Computed values

Within HSE, the ($\mathrm{Mg_{Al}}$–$\mathrm{N_{O}}$) defect complex in α-Al$_2$O$_3$ (space group R$\bar{3}$c) (charge -1, spin 1/2, about C1 symmetry, nucleus: Mg with 5 O at 1.93 to 2.12 Å and 1 N at 2.18 Å, part of the defect, 2.18 Å from the atom with the most spin) (remark: the isotropic part lacks core polarization) is found to have a principal value of A(²⁵Mg) with the lowest magnitude of -2.22 MHz, a magnesium-25 hyperfine interaction along the principal axis of second-strongest coupling of -2.24 MHz and a largest-magnitude ²⁵Mg A-tensor eigenvalue of -6.08 MHz.
Within HSE, the ($\mathrm{Mg_{Ti}}$–$\mathrm{V_{O}}$) defect complex in tetragonal SrTiO$_3$ (charge +1, spin 1/2, on the O site with 4 Sr and 2 Ti at a mean 2.49 Å, about C1 symmetry, nucleus: Mg with 5 O at 1.94 to 2.01 Å, part of the defect, 4.21 Å from the atom with the most spin) (remark: this charge is never the stable one; some of the distortion may be the host's own; the isotropic part lacks core polarization) is found to have a principal value of A(²⁵Mg) with the lowest magnitude of 0.03 MHz, a magnesium-25 hyperfine interaction along the principal axis of second-strongest coupling of 0.04 MHz and a largest-magnitude ²⁵Mg A-tensor eigenvalue of -0.11 MHz.
The ($\mathrm{Mg_{Al}}$–$\mathrm{S_{N}}$) defect complex in w-AlN (charge +1, spin 1/2, about Cs symmetry, nucleus: Mg with 4 N at 1.97 to 2.41 Å and 1 S at 2.35 Å, part of the defect, 2.12 Å from the atom with the most spin) was studied in HSE (remark: the isotropic part lacks core polarization), where its principal value of A(²⁵Mg) with the lowest magnitude equals -1.86 MHz, its magnesium-25 hyperfine interaction along the principal axis of second-strongest coupling equals 4.30 MHz and its largest-magnitude ²⁵Mg A-tensor eigenvalue equals 4.31 MHz.
Os on Mg's site in MgO (space group Fm-3m) (charge -1, spin 1/2, about D4h symmetry, nucleus: Mg with 6 O at 1.90 to 2.13 Å, 4.33 Å from the atom with the most spin, mean of 2 alike) was studied in HSE (remark: the isotropic part lacks core polarization), where its principal value of A(²⁵Mg) with the lowest magnitude equals -9.24 MHz, its magnesium-25 hyperfine interaction along the principal axis of second-strongest coupling equals -9.24 MHz and its largest-magnitude ²⁵Mg A-tensor eigenvalue equals -10.9 MHz.
F on O's site next to Mg on Hf's site in monoclinic HfO2 (space group P21/c) (charge 0, spin 1/2, on the O site with 3 Hf at a mean 2.08 Å, about C1 symmetry, nucleus: Mg with 1 F at 2.07 Å and 6 O at 2.13 to 2.40 Å, part of the defect, 2.17 Å from the atom with the most spin) was studied in HSE (remark: this charge is never the stable one; the isotropic part lacks core polarization), where its principal value of A(²⁵Mg) with the lowest magnitude equals 1.58 MHz, its magnesium-25 hyperfine interaction along the principal axis of second-strongest coupling equals 2.38 MHz and its largest-magnitude ²⁵Mg A-tensor eigenvalue equals 2.38 MHz.
The ($\mathrm{F_{O}}$–$\mathrm{Mg_{Zr}}$) defect complex in monoclinic ZrO$_2$ (space group P2$_1$/c) (charge 0, spin 1/2, on the O site with 3 Zr at a mean 2.09 Å, about C1 symmetry, nucleus: Mg with 1 F at 2.06 Å and 6 O at 2.14 to 2.45 Å, part of the defect, 2.18 Å from the atom with the most spin) was studied in HSE (remark: this charge is never the stable one; the isotropic part lacks core polarization), where its principal value of A(²⁵Mg) with the lowest magnitude equals 1.59 MHz, its magnesium-25 hyperfine interaction along the principal axis of second-strongest coupling equals 2.39 MHz and its largest-magnitude ²⁵Mg A-tensor eigenvalue equals 2.40 MHz.
Within HSE, the ($\mathrm{Ge_{C}}$–$\mathrm{Mg_{C}}$) defect complex in C (space group Fd$\bar{3}$m) (charge -1, spin 1/2, about Cs symmetry, nucleus: Mg with 9 C at 1.81 to 2.22 Å and 1 Ge at 2.25 Å, part of the defect, 1.81 Å from the atom with the most spin) (remark: the isotropic part lacks core polarization) is found to have a principal value of A(²⁵Mg) with the lowest magnitude of 1.46 MHz, a magnesium-25 hyperfine interaction along the principal axis of second-strongest coupling of 6.68 MHz and a largest-magnitude ²⁵Mg A-tensor eigenvalue of 7.40 MHz.